DFT results

r2SCAN+U+rVV10 run on KSrMnCl₅ (space group C2/c) finished: electron density of states mass = 0.29 m_e, effective density of conduction states at 300 K = 3.9e+18 per cm³, distance to the next conduction band of its spin = 1.43 eV, distance to the conduction bottom of the other spin = 0.25 eV, hole mass = 3.9 m_e, hole density of states mass = 2.1 m_e
DFT-r2SCAN run on LiMnIn₄S₈ (space group Cm) finished: states at the Fermi level per eV per atom of its element (Mn 3d) = 0.057, states at the Fermi level per eV per atom of its element (In 5s) = 0.00, states at the Fermi level per eV per atom of its element (In 5p) = 0.001, states at the Fermi level per eV per atom of its element (S 3p) = 0.018
r2SCAN+rVV10 run on C₆H₁₀GdN₃O₁₁P₂ (space group C2/c) finished: mean Bader basin volume (Gd) = 13.9 Å³, mean Bader basin volume (C) = 7.7 Å³, mean Bader basin volume (P) = 3.5 Å³, mean Bader basin volume (O) = 16.4 Å³, mean Bader basin volume (N) = 9.1 Å³, mean Bader basin volume (H) = 5.0 Å³
DFT-HSE06 run on Ag2SnF8 (space group C2/m) finished: calculated band gap = 2.59 eV
DFT-r2SCAN run on Ca₃Ni₈Ga (space group R3m) finished: net moment = 0.10 μB per atom
DFT-r2SCAN run on Y₅W₂C₇ (space group Cmmm) finished: permittivity at 633 nm (ε1) = 8.0, permittivity at 633 nm (ε2) = 12
DFT-r2SCAN run on Y₂Pd₂Ag (space group P4/mbm) finished: interband ε2 (0.5 eV) = 94, interband ε2 (0.75 eV) = 55, interband ε2 (1 eV) = 29, interband ε2 (1.25 eV) = 19, interband ε2 (1.5 eV) = 14, interband ε2 (2 eV) = 10
r2SCAN+rVV10 run on Na2AsBr5 (space group C2) finished: energy above hull = 76 meV/atom, cohesive energy = 2.66 eV/atom, density = 3.58 g/cm³
DFT-r2SCAN run on AuZnIn4 (space group P4/mmm) finished: elastic constant (C11) = 86.4 GPa, elastic constant (C12) = 41.9 GPa, elastic constant (C13) = 46.2 GPa, elastic constant (C33) = 80.9 GPa, elastic constant (C44) = 23.0 GPa, elastic constant (C66) = 17.4 GPa
DFT-r2SCAN run on Zr₂Ti₅Co₂Rh (space group P4/mbm) finished: permittivity at 633 nm (ε1) = 0.22, permittivity at 633 nm (ε2) = 25
DFT-r2SCAN run on Ba₂ZnGa₄Ge₃ (space group P4̄m2) finished: energy of formation = -0.41 eV per atom
DFT-HSE06 run on perovskite TmVO₃ (remark: 4f moments left out) finished: sizes of the largest moments within atomic spheres (V) = 1.48 μB [observed: ordered moment 1.2 μB (distorted perovskite, for V, 4.2 K, neutron diffraction)]
DFT-r2SCAN run on YHfGe (space group I4/mmm) finished: field gradient Vzz (Y) = -3.14 ×10²¹ V/m², field gradient's asymmetry (Y) = 0.00, field gradient Vzz (Hf) = 4.78 ×10²¹ V/m², field gradient's asymmetry (Hf) = 0.38, quadrupole coupling size (Hf) = 389 MHz, highest NQR line (Hf) = 82.2 MHz
DFT-HSE06 run on Ta2PdSe2S4 (space group C2/m) finished: calculated least direct gap = 0.64 eV, calculated band gap with spin-orbit coupling = 0.41 eV, calculated least direct gap with spin-orbit coupling = 0.65 eV
DFT-r2SCAN run on CaLaRh₂Ga₄ (space group Amm2) finished: electrons per atom (filled shells, Ga 4s) = 1.2, band centre from the Fermi level (filled shells, Ga 4s) = -6.55 eV, electrons per atom (filled shells, Ga 4p) = 2.1, band centre from the Fermi level (filled shells, Ga 4p) = -2.84 eV
r2SCAN+rVV10 run on K₂CuHCl₆ (space group P2₁/c) finished: field gradient Vzz (K) = 1.10 ×10²¹ V/m², field gradient's asymmetry (K) = 0.44, quadrupole coupling size (K) = 1.61 MHz, highest NQR line (K) = 0.831 MHz, field gradient Vzz (Cu) = -11.6 ×10²¹ V/m², field gradient's asymmetry (Cu) = 0.05
r2SCAN+U run on FeIrO₄ (space group P2/c) finished: net moment = 0.52 μB per atom
DFT-r2SCAN run on Sc2MnNi3 (space group P63/mmc) finished: shear modulus = 64.3 GPa, Young's modulus = 166 GPa, Poisson ratio = 0.29, density = 6.26 g/cm³, hydrostatic bulk modulus = 129 GPa, universal anisotropy index = 0.44
r2SCAN+U+rVV10 run on C₇H₁₃FeNO₉ (space group P1̄) finished: distance to the next valence band of its spin = 1.00 eV, distance to the valence top of the other spin = 0.20 eV
DFT-r2SCAN run on LiSi₂B (space group P4₂/nmc) finished: distance to the next valence band = 0.50 eV
DFT-r2SCAN run on La₂Ir₄GeAs₃ (space group P4̄m2), 193Ir Mössbauer spectrum finished: mean isomer shift against Ir metal = -0.46 mm/s
DFT-r2SCAN run on NaCdSbS3 (space group C2/c) finished: shear modulus = 15.0 GPa, Young's modulus = 37.0 GPa, Poisson ratio = 0.24, density = 4.15 g/cm³, hydrostatic bulk modulus = 22.4 GPa, universal anisotropy index = 0.21 [observed: NaCdSbS3 (monoclinic): density 4.23 g/cm³ (X-ray density from unit cell)]
DFT-r2SCAN run on YRhSi (space group Pnma) finished: states at the Fermi level = 0.42 per eV per atom
DFT-r2SCAN run on Sr2Zn4AlSi3 (space group P-4m2) finished: permittivity at 633 nm (ε1) = 15, permittivity at 633 nm (ε2) = 18